Computed values

A freestanding 0.39-nm-thick (101)-oriented thin film of ditantalum silicide (I4/mcm) (6 atomic layers, both faces Ta-terminated and cut 0.34 Å above the next Si layer) was studied in RPBE on rescaled r²SCAN geometries, where its N(E$_{F}$) equals 0.959 states/(eV atom).

Within DFT-r2SCAN, an O atom (bonded to 1 In and 3 Zn; 3.71 Å from the defect) at an O vacancy holding two H (charge +2; as one H on metal and a hydroxyl; the missing O was bonded to 4 Zn; nearest metals Zn at 1.9 Å, Zn at 2.0 Å, Zn at 2.2 Å, Zn at 2.4 Å and Zn at 2.7 Å) in a-In-Zn-O (cation ratio In:Zn = 1:5) (remark: not checked against measurements; a learned potential made the glass; without the cell's charged background, about 0.2 eV higher per unit of positive charge; with the core hole its sign may differ) is found to have an O 1s binding energy shift in the initial-state approximation, relative to the O mean in the pristine film of 0.14 eV and a ΔE$_{B}$(O 1s, initial state) with respect to the same site in the defect-free cell of -0.32 eV.

Within PBEsol ΔSCF on r²SCAN+rVV10 geometries, an O atom (bonded to C, and to Cu of the surface; accepting an H bond from O) of intact adsorbed 2,2,6,6-tetramethyl-3,5-heptanedione (enol) on clean Cu(111) (coverage 0.67 per nm²) (remark: not checked against measurements) is found to have a core-level O 1s binding-energy shift (relative to O bonded to C in gaseous Hthd, after adding the adsorbate-free surface's work function) of -0.80 eV.

Within r²SCAN ΔSCF on HSE06 geometries, a C atom (bonded to 1 C at 1.63 Å and 3 Si at 1.91 to 1.95 Å; bonded to the added C; 3.6 Å into the 4H-SiC from the interface) at C on Si's site (charge 0; 2.3 Å into the 4H-SiC from the interface) in a stack of nitrided SiO$_{2}$/4H-SiC(11$\bar{2}$0) (remark: atoms' shifts narrowly missed their lab check; one small model of the interface) is found to have a C 1s core-level shift relative to the mean binding energy inside defect-free 4H-SiC of 0.67 eV.

CF$_{2}$ adsorbed on OH-terminated amorphous Ta$_{2}$O$_{5}$ (4.7 OH nm⁻²) (coverage 0.79 per nm², reacted: CHF2 (with H from the surface, on O)) was studied in rev-vdW-DF2//r²SCAN+rVV10 (remark: not checked against measurements; one small patch, and a learned potential made the glass; the surface is metastable, as it has a lower form; other products may be lower), where its adsorption energy of the reacted state relative to the gas-phase molecule (negative if exothermic) equals -3.26 eV.

Within r²SCAN+rVV10, Mg- and Ta-codoped o-Hf$_{0.5}$Zr$_{0.5}$O$_{2}$ (Pca2₁), Mg at 3.12% and Ta at 6.25% of the cation sublattice (stress-free, one quasi-random Zr15Hf14Ta2MgO64 cell, uniform polarization reversal with oxygen crossing the cation planes, through Pbcm) is found to have a volume per cation site (TS) of 32.49 Å^3 and a computed band gap (at the transition state) of 4.14 eV.

the gas-phase dissociative electron attachment e⁻ + Cu(acac)(NMe3) → Cu(NMe3) + acac⁻ (acac: acetylacetonato) was studied in PBE0-D3(BJ)//ωB97X-D3(BJ) (remark: not checked against measurements), where its thermochemical onset at 0 K equals 1.26 eV.

The reaction Sc(CH3COO)3* + 3 H* (on O) → Sc vacancy holding 3 H + Sc(CH3COO)3(g) at a top Sc atom (originally bonded to 5 O) on bare bixbyite Sc$_{2}$O$_{3}$(111) surface (1.67 nm² cell) was studied in rev-vdW-DF2//r²SCAN+rVV10 (remark: not checked against measurements; a state may be metastable), where its energy required for desorption of the etch product equals 4.99 eV.

the reaction SiF$_{3}$-OHf(OH)$_{3}$ + HF + H$_{3}$O⁺ (aqueous Si–O cleavage, Hf silicate cluster model) (3 further explicit waters, etchant at 1 mol/L, its parts already together, associative path) was studied in ωB97M-V/C-PCM//B3LYP-D4 (remark: this method missed its lab check; the metal has fewer neighbors than in many solids, so may react far more easily than its film; the metal may hold too few waters; forms with a further bridge, which can be much lower, were left out), where its Δ‡G at 25 °C (greatest increase from the reactants or any preceding local minimum) equals 42.3 kJ mol⁻¹ and its decadic logarithm of the Eyring–Polanyi rate per bond in s⁻¹ at 25 °C with the pre-formed etchant complex at 1 mol dm⁻³ equals 5.4.

Within r²SCAN+rVV10, the etch step (*O)3Si(OH) + H2O(g) + H2O(g) → (*O)2Si(OH)2 + *OH + H2O(g) (H2O breaking the Si-O back bond, with a second H2O as the proton's relay) on α-cristobalite SiO2(101) with 4.9 NH2 per nm² (1.63 nm² cell) (remark: the surface is metastable, as it has a lower form) is found to have a highest occupied eigenvalue of the reacted slab, referenced to the vacuum level, with no gas-phase products present of -5.92 eV, a vacuum-referenced energy of the slab's lowest unoccupied state after reaction and desorption of any volatile product of -0.55 eV and a shift in the out-of-plane dipole per cell relative to the pre-step surface (positive toward vacuum, after reaction and loss of any volatile product) of 0.22 e Å.

In$_\text{Si}$–S$_\text{Si}$ in diamond cubic silicon (in its lowest form at each charge) was studied in DFT-r2SCAN, where its lowest principal elastic dipole moment at charge 0 (positive sign: defect expands the lattice) equals 2.6 eV, its P$_{2}$ (q = 0), elastic dipole tensor eigenvalue with P$_{1}$ ≤ P$_{2}$ ≤ P$_{3}$ (positive for expansion) equals 7.7 eV and its largest principal value of the elastic dipole tensor in charge state 0 (positive for lattice expansion) equals 7.7 eV.

Within DFT-r2SCAN, a freestanding 3.06-nm-thick (11$\bar{2}$0)-oriented thin film of tungsten carbide (P$\bar{6}$m2) (21 atomic layers, 300 K, current along [0001], by projection on atomic spheres) (remark: magnetic here, unlike the bulk, perhaps spuriously; functionals differ widely on its moments) is found to have a fraction of the ballistic conductance carried by layer 1 from the top (W/C) of 13.8 %, a fraction of the ballistic conductance carried by layer 2 from the top (W/C) of 7.9 %, a fraction of the ballistic conductance carried by layer 3 from the top (W/C) of 6.0 %, a fraction of the ballistic conductance carried by layer 4 from the top (W/C) of 3.1 %, a fraction of the ballistic conductance carried by layer 5 from the top (W/C) of 2.9 % and a fraction of the ballistic conductance carried by layer 6 from the top (W/C) of 2.7 %.

Ru$_{48}$Ta$_{12}$N$_{40}$ with an amorphous structure (melt-quenched) was studied in LDA on PBEsol geometries (remark: some light atoms bonded to each other; a learned potential made the glass), where its DOS at the Fermi level equals 0.61 states/(eV atom).

Mn$_\text{La}$ in hexagonal lanthanum oxide (P$\bar{3}$m1) (charge +1, spin 3/2, about Cs symmetry, nucleus: La with 7 O at 2.36 to 2.70 Å, 3.95 Å from the atom with the most spin, mean of 2 alike) was studied in DD-PBE0 on HSE06 geometries (remark: hardly checked against measurements for such a metal; this charge is never the stable one; the isotropic part lacks core polarization), where its isotropic HFCC for lanthanum-139 equals -0.45 MHz and its anisotropic ¹³⁹La hyperfine coupling constant b (A∥ = a + 2b) equals -0.43 MHz.

Within rev-vdW-DF2//r²SCAN+rVV10, the ligand transfer F* + SiBr(CH3)3 → Br* + SiF(CH3)3, which hands Br to a top Ga atom (originally bonded to 3 F and 2 O) on fluorinated β-Ga$_{2}$O$_{3}$ (010) surface with an F coverage of 11.6 nm⁻² (1.37 nm² cell) (remark: not checked against measurements; the ligand ends on another atom; the surface is metastable, as it has a lower form) is found to have an energy change of reaction, separated reactants to products after desorption of -0.87 eV and an energy to desorb the gaseous product of 0.35 eV.

Cr on Zr's site in Zr (P63/mmc) was studied in optB86b-vdW on r²SCAN geometries (remark: not checked against measurements), where its heat of solution of Cr from bulk chromium equals 1.21 eV.

Y$_\text{Hf}$–Zr$_\text{Hf}$ in m-hafnium oxide (charge -1) was studied in DFT-r2SCAN, where its Bader partial charge q on one oxygen atom lying 0.7 Å from the defect center equals -1.31 e, its Bader partial charge q on one oxygen atom lying 2.4 Å from the defect center equals -1.31 e, its avg. Bader charge (2 O sites, 2.5 Å from defect center) equals -1.33 e, its Bader partial charge q on one hafnium atom lying 2.7 Å from the defect center equals 2.64 e, its O QTAIM charge (single atom, 2.9 Å from the defect centre, lower-valued of 2 site types there) equals -1.36 e and its partial charge q from Bader analysis of one O atom 2.9 Å away from the defect center, the higher in signed value of 2 types there equals -1.30 e.

A Ga atom (bonded to 4 O at 1.81 to 1.88 Å) (the 2nd highest in coupling of 3 such) in amorphous In-Ga-Zn oxide (In:Ga:Zn = 1:3:2) (defect-free, quenched sample 6) was studied in DFT-r2SCAN (remark: such values missed their lab check; a learned potential made the glass), where its ⁷¹Ga C_Q equals 15.2 MHz and its quadrupole asymmetry parameter η equals 0.57.

A Zn atom (bonded to 6 O; to 5 O without the defect; 2.62 Å from the defect) at interstitial H (charge -1; as a hydroxyl; nearest metals Zn at 2.4 Å, Zn at 2.5 Å, Zn at 2.5 Å, Zn at 2.6 Å and In at 3.0 Å) in a-In-Zn-O (cation ratio In:Zn = 2:1) was studied in LAK on r²SCAN geometries (remark: such values missed their lab check; a learned potential made the glass; it may ionize in a larger cell; metals trap two of the electrons, and in HSE06 such forms are almost never as stable as charge +1), where its zinc-67 quadrupolar coupling C_Q equals -15.6 MHz.

C$_\text{Si}$–C$_\text{i}$ in 4H-silicon carbide (in its lowest form at each charge) was studied in DD-r²SCAN (remark: not checked against measurements), where its (2+/+) defect level above the top of the valence band equals 1.16 eV, its pressure coefficient of the energy separation from the VBM up to the (+2/+1) level equals 2 meV/GPa and its pressure coefficient of the depth of the (+2/+1) charge transition level below the conduction band edge equals 1 meV/GPa.

Within ωB97M-V/C-PCM//B3LYP-D4, aqueous-phase Si–N bond breaking by H$_{2}$SO$_{4}$ in silicon nitride modeled by the SiF$_{3}$-NHSiH$_{3}$ cluster (3 further explicit waters, etchant at 1 mol/L, its parts already together, associative path) (remark: this method missed its lab check; counts from a minimum that may not be reached; rough, as its top isn't a saddle; ωB97M-V's Si-N barriers are far below those from measured etch rates) is found to have a ΔG‡(25 °C, largest rise from reactants or any earlier minimum, incl. off-path) of 57.1 kJ mol⁻¹ and a decadic logarithm of the Eyring–Polanyi rate per bond in s⁻¹ at 25 °C with the pre-formed etchant complex at 1 mol dm⁻³ of 2.8.

Within DFT-PBEsol, Zn randomly substituted for Rh in rhodium (Fm$\bar{3}$m) (5.8 per 100 lattice sites) is found to have a smallest nearest-neighbour separation between zinc atoms of 2.68 Å, a smallest separation between any zinc atom and its nearest rhodium neighbour of 2.64 Å and a smallest nearest-neighbour separation between rhodium atoms of 2.64 Å.

A Zn atom (with a share of the trapped electrons; neighbours O at 1.93, 2.01 and 2.05 Å; nearest metal Ga at 2.50 Å; 2.74 Å from the defect) at interstitial H (charge -1; as a hydroxyl; nearest metals Zn at 2.4 Å, Zn at 2.4 Å, Zn at 2.6 Å, Zn at 2.7 Å and Zn at 3.2 Å) in a-Ga-Zn-O (cation ratio Ga:Zn = 1:1) was studied in LAK ΔSCF on r²SCAN geometries (remark: not checked against measurements; a learned potential made the glass; metals trap two of the electrons; includes a lasting rearrangement of the glass; without the cell's charged background, about 0.2 eV higher per unit of positive charge), where its Zn 2p core-level binding energy shift relative to the Zn average in the defect-free film equals -0.46 eV.

Within PBE0-D3(BJ)//ωB97X-D3(BJ), the gas-phase abstraction Nb(CH3O)5 + Cl → Nb(CH3O)4(HCHO) + HCl (remark: the same calculation in ωB97M-V missed its lab check on transition metals' reaction enthalpies) is found to have a heat of reaction ΔH at 298 K of -53.1 kJ mol⁻¹.